DFT results

With harmonic transition-state theory on r2SCAN+rVV10//rev-vdW-DF2, we obtain for the reaction cyclo[C(CH3)CH2CHCHCHCH]* → PhMe* + H* on Mo(110) (remark: the same calculation in rev-vdW-DF2 missed its lab check on barriers) a log10 of the forward rate constant in s⁻¹ (200 °C) of 13.0, a log10 of the forward rate constant in s⁻¹ (300 °C) of 13.1, a log10 of the forward rate constant in s⁻¹ (400 °C) of 13.1 and a log10 of the backward rate constant in s⁻¹ (300 °C, per site at unit coverages) of 3.9.